Simulation summary

formula, symmetry, theory, remark, mean magnitude of the group velocity on the Fermi surface [10⁵ m/s]
ScZrRuIr, F-43m, optB88-vdW, doubtful, 3.494
Au2SnBi, P-6m2, DFT-HSE06, doubtful, 9.155
In3 Te1, No. 123, DFT-HSE06, -, 10.23
Mn1 Nb1 Ru1 Ti1, No. 99, DFT-r2SCAN, doubtful, 4.505
Te1 Ti3, No. 221, DFT (LDA), doubtful, 2.461
In1 Mg2 N1, No. 166, r2SCAN+D3(BJ)-ATM, doubtful, 5.805
Sc2RuSn, P4/mmm, DFT (LDA), -, 4.881